Computed values

According to PBEsol, a neutral Cu interstitial (Cuᵢ) in WO₃ in P4̄2₁m (32-atom supercell, W-rich conditions) has a defect formation energy of 1.4 eV.
According to r2SCAN, a neutral Ge vacancy (site 12 of 14) in Ge7Si in Pm (64-atom cell, Ge-rich) (remark: doubtful) has a defect formation energy of 2.5 eV.
At the HSE06 level, a neutral Zn-on-Ge antisite (ZnGe) (3-fold site) in CaZnGe in P31m (27-atom host supercell, chemical potentials taken from the elemental phases) (remark: doubtful: it includes the strain energy of another functional's geometry) shows a defect formation energy of 1.5 eV.
At the HSE06 level, a neutral O interstitial in Cu2In3Ga in P-4m2 (24-atom cell, from the pure elements) (remark: doubtful: it includes the strain energy of another functional's geometry) shows a defect formation energy of -0.9 eV.
At the SevenNet-l3i5 (machine-learned potential) level, a neutral Sc-on-Hf antisite (ScHf) in Sc₄HfNi₅ in P4/mmm (40-atom host supercell, chemical potentials taken from the elemental phases) shows a defect formation energy of -0.1 eV.
According to PBEsol, a neutral Ti self-interstitial (Tiᵢ) in TiNbAlN in P6̄m2 (32-atom host supercell, chemical potentials taken from the elemental phases) has a defect formation energy of 3.8 eV.
According to HSE06, a neutral Ca vacancy in Ca2AgGa6Sn in P-4m2 (30-atom cell, from the pure elements) (remark: doubtful: it includes the strain energy of another functional's geometry) has a defect formation energy of 2.3 eV.
At the r²SCAN+D3(BJ) level, a neutral O vacancy (site 3 of 8) in Cd3ZnSn2O8 in Pm (28-atom cell, from the pure elements) shows a defect formation energy of 4.0 eV.